Computed values

formula & space group & theory & result \\
\hline
CsTbZnTeSe2 & Cmcm & r2SCAN+rVV10 & electron effective mass me* along the a direction 0.26 m₀; electron effective mass me* along the c direction 1.2 m₀; electron effective mass along [010] 1.8 m₀ \\
Rb2PmHoS4 & P2/m & r2SCAN+rVV10 & electron effective mass along [010] 0.49 m₀; me* at 4° from a 0.55 m₀; electron effective mass at 4° from the normal to the ab plane 0.72 m₀ \\
C11H11CdNO5 & #2 & r2SCAN+rVV10 & electron effective mass me* along the c direction 12 m₀ \\
RaBeH4 & #40 & r2SCAN meta-GGA & electron effective mass me* along the a direction 0.50 m₀; electron effective mass along [010] 0.58 m₀; electron effective mass me* along the c direction 0.65 m₀ \\
Ba2BiPdO6 & #12 & r2SCAN meta-GGA & electron effective mass at 8° from the normal to the ab plane 5.8 m₀; electron effective mass along [010] 7.6 m₀; me* at 8° from a 16 m₀ \\
Co2Fe3Cr(PO4)6 & #146 & r2SCAN+U & electron effective mass in the ab plane 19 m₀; electron effective mass me* along the c direction 8.8 m₀ \\
ordered K0.5Li0.5NdMo2O8 & #15 & r2SCAN meta-GGA & electron effective mass along [010] 9.5 m₀; me* at 2° from a 13 m₀ \\
Bi4FeAl7O18 & #3 & r2SCAN+U & electron effective mass me* along the c direction 42 m₀ \\
Ag2VCl5 & #44 & r2SCAN+U+rVV10 & electron effective mass me* along the c direction 12 m₀; electron effective mass along [010] 12 m₀; electron effective mass me* along the a direction 35 m₀ \\
lead(II) zirconate & #62 & r2SCAN meta-GGA & electron effective mass along [010] 0.28 m₀; electron effective mass me* along the c direction 0.51 m₀; electron effective mass me* along the a direction 0.57 m₀ \\
InSb2S4Cl & #12 & r2SCAN+rVV10 & electron effective mass along [010] 0.19 m₀; me* at 4° from a 0.96 m₀; electron effective mass at 4° from the normal to the ab plane 2.2 m₀ \\
C14H16N2S2 & #14 & r2SCAN+rVV10 & electron effective mass at 9° from the normal to the ab plane 1.0 m₀; electron effective mass along [010] 2.2 m₀; me* at 9° from a 4.3 m₀ \\
GaSnBrCl2 & #11 & r2SCAN+rVV10 & electron effective mass along [010] 0.48 m₀; electron effective mass m* parallel to the reciprocal axis a* 0.57 m₀; electron effective mass me* along the c direction 1.9 m₀ \\
Na2Hg2OsO6 & #12 & r2SCAN meta-GGA & electron m* at 2° relative to [101] 1.9 m₀; electron effective mass along [010] 3.6 m₀; electron m* at 8° relative to [10−1] 4.2 m₀ \\
Y4SeS5 & Immm & r2SCAN+rVV10 & electron effective mass me* along the a direction 0.23 m₀; electron effective mass along [010] 0.25 m₀ \\
C8H8N4O2S & #9 & r2SCAN+rVV10 & electron effective mass me* along the c direction 3.2 m₀; electron effective mass along [010] 9.2 m₀; electron effective mass m* parallel to the reciprocal axis a* 27 m₀ \\
KSnS3 & #2 & r2SCAN+rVV10 & electron effective mass in a direction tilted 15 degrees from the c axis 0.37 m₀; effective electron mass at 20° to the a* axis 1.3 m₀; conduction-band effective mass at 20° to the b direction 1.9 m₀ \\
C9H7AgN2 & #4 & r2SCAN+rVV10 & me* at 2° from a 1.5 m₀; electron effective mass along [010] 3.2 m₀; electron effective mass at 2° from the normal to the ab plane 6.7 m₀ \\
Li4CoF6 & #63 & r2SCAN+U & electron effective mass me* along the a direction 18 m₀ \\
Pb4GeS5 & #79 & r2SCAN+rVV10 & electron effective mass in the ab plane 0.26 m₀; electron effective mass me* along the c direction 0.30 m₀ \\
Ba8Bi4Zr3O24 & I4/mmm & r2SCAN meta-GGA & electron effective mass in the ab plane 0.45 m₀; electron effective mass me* along the c direction 1.1 m₀ \\
BiGa2AlSe6 & #15 & r2SCAN+rVV10 & electron effective mass in a direction tilted 2 degrees from the c axis 0.27 m₀; electron effective mass along [010] 0.32 m₀; effective electron mass at 2° to the a* axis 3.6 m₀ \\
sodium dihydrogen orthophosphate & #14 & r2SCAN meta-GGA & effective electron mass at 20° to the a* axis 0.51 m₀; electron effective mass along [010] 0.53 m₀; electron effective mass in a direction tilted 20 degrees from the c axis 0.54 m₀ \\
NaCaAlF6·H2O & #14 & r2SCAN meta-GGA & electron m* at 8° relative to [101] 0.58 m₀; electron mass transverse to that direction 0.55 m₀ \\
C16H8O8Th & #15 & r2SCAN+rVV10 & effective electron mass at 9° to the a* axis 0.93 m₀; electron effective mass along [010] 1.7 m₀; electron effective mass in a direction tilted 9 degrees from the c axis 2.8 m₀ \\
Li4CoMn3O8 & C2/m & r2SCAN+U & electron effective mass along [010] 1.3 m₀; electron effective mass in a direction tilted 14 degrees from the c axis 1.6 m₀; effective electron mass at 14° to the a* axis 1.7 m₀ \\
dititanium trioxide & #12 & r2SCAN+U & electron effective mass in a direction tilted 2 degrees from the c axis 3.0 m₀; effective electron mass at 2° to the a* axis 5.6 m₀; electron effective mass along [010] 6.9 m₀ \\
C14H10N4O6S & #2 & r2SCAN+rVV10 & electron m* at 5° relative to [011] 4.9 m₀; effective electron mass at 8° to the a* axis 11 m₀; electron m* at 18° relative to [01−1] 22 m₀ \\
ordered Na0.5Li0.5PrTe2 & #10 & r2SCAN+rVV10 & electron effective mass in a direction tilted 8 degrees from the c axis 0.39 m₀; electron effective mass along [010] 0.40 m₀; effective electron mass at 8° to the a* axis 0.51 m₀ \\
CuFe2Cl8 & C2/m & r2SCAN+U+rVV10 & electron effective mass me* along the c direction 12 m₀; electron effective mass along [010] 26 m₀ \\
Na2Sc2ZrS6 & C2/m & r2SCAN meta-GGA & me* at 3° from a 0.56 m₀; electron effective mass along [010] 0.69 m₀; electron effective mass at 3° from the normal to the ab plane 1.4 m₀ \\
NaGe & P21/c & r2SCAN meta-GGA & electron m* at 6° relative to [101] 0.21 m₀; electron effective mass along [010] 0.34 m₀; electron m* at 4° relative to [10−1] 0.55 m₀ \\